DFT results

compound	space group	theory	result
vanadium cobalt arsenide (V₄Co₅As₅)	I-4	r2SCAN + spin-orbit coupling	energy separation of the spin-split valence bands 0.00 meV; magnitude of the conduction-band spin splitting 0.00 meV
lead magnesium cadmium oxide (PbMgCdO₄)	Imma	r2SCAN + spin-orbit coupling	energy separation of the spin-split valence bands 0.00 meV; VB spin-splitting coefficient α 0.00 eV Å; magnitude of the conduction-band spin splitting 0.00 meV; conduction band spin splitting parameter αc 0.00 eV Å